compound	space group	theory	remark	result
MnFe2CuN	P4/mmm	r2SCAN	-	unscreened plasma frequency 3.19 eV; √⟨v_F²⟩ 3.48 ×10⁵ m/s; ρ·λ 19.8 ×10⁻¹⁶ Ω m²; lowest plasma frequency ω_p 2.99 eV; maximum plasma frequency 3.55 eV; ρλ product along the best axis 16.5 ×10⁻¹⁶ Ω m²
Co1 Pt2 Rh9	No. 123	r2SCAN	-	magnetization M 0.3 Bohr magnetons per atom
Ir9 Si2 Sn3 Y3	No. 189	r2SCAN	-	unscreened plasma energy of the conduction electrons 3.18 eV; unscreened plasma energy (minimum over polarisation directions) 1.93 eV; lowest plasmon frequency 18.81 eV; solar absorptance of an opaque sample 43 %; daylight transmission at 10 nm thickness 27 %; spectral width of the hyperbolic regime 0.00 eV
Hf1 V4 Zr1	No. 22	r2SCAN	-	volume 17 Å3/atom
Fe1 N1 Nb3	No. 63	r2SCAN	-	Nb 4d contribution to N(E_F) in states per eV per Nb atom 0.72; Fe 3d contribution to N(E_F) in states per eV per Fe atom 0.85; N 2p contribution to N(E_F) in states per eV per N atom 0.056
Ba4 Ca1 Ir3 O12	No. 12	r2SCAN	-	density of states at the Fermi level with spin-orbit coupling 0.40 per eV per atom
Ge1 Mo1 Si1	No. 129	r2SCAN	-	⟨q_Bader⟩(Mo) 0.37 e; ⟨q_Bader⟩(Ge) -0.25 e; ⟨q_Bader⟩(Si) -0.12 e
C4H6CdO2S4	No. 15	r2SCAN+rVV10	-	EFG V_zz (Cd) 10.1 ×10²¹ V/m²; asymmetry parameter of the electric field gradient at Cd 0.68; EFG V_zz (O) 15.6 ×10²¹ V/m²; asymmetry parameter of the electric field gradient at O 0.27; magnitude of the O quadrupole coupling constant 9.65 MHz; highest zero-field quadrupole resonance frequency of the O nuclei 2.85 MHz
graftonite-type Mn3(PO4)2	No. 14	r2SCAN+U shifted to the HSE06 gap	-	n_b(589 nm) 1.71; 589 nm refractive index along an indicatrix axis inclined at 40° to a 1.72; n at 589 nm along the indicatrix axis 31° from the crystallographic c axis 1.73
Fe2 Ge1 P1 Y1	No. 107	r2SCAN	metallic, and in good metals electrons carry most of the heat	K/G 1.99; longitudinal sound velocity 5.63 km/s; transverse elastic wave velocity v_t 3.09 km/s; average speed of sound 3.44 km/s; T_Debye 410 K; κ_ph,min 1.1 W m-1 K-1
Ac2 Hf1 S6 Tl2	No. 12	r2SCAN+rVV10	-	calculated direct band gap 2.37 eV; calculated E_g^SOC 1.86 eV
Mg1 Pt1 Zn2	No. 225	r2SCAN	-	lightness (L*) 85; CIELAB red-green coordinate a* 13; b* coordinate in CIELAB colour space 39; C*_ab 41